When MnFe5PtNi (space group Amm2) is calculated with r2SCAN, the density of states within about 0.2 eV of the Fermi energy is 0.476 states/eV per atom, the spin polarization P close to the Fermi level is -41.02 % and the highest spin magnetic moment among all atomic sites is 3.452 μB.

When In4Al2P3Sb2As (space group R3) is calculated with PBEsol0, the theoretical band gap E_g is 1.14 eV.

When Hf4TiSe5Te5 (space group P3m1) is calculated with r2SCAN+rVV10, the calculated density is 7.256 g/cc, the mean nearest-neighbor separation is 2.730 angstrom, the unit-cell parameter a is 3.817 angstrom, the cell length c is 32.55 angstrom and the mean bond length between the Ti site and its 6 nearest neighbours is 2.696 angstrom.

We ran MACE-MPA-0 (machine-learned potential) on BaMoSe3 (space group P6_3/mmc) (P = 2 GPa) and found that its cell volume per atom is 24.4 Å³ per atom.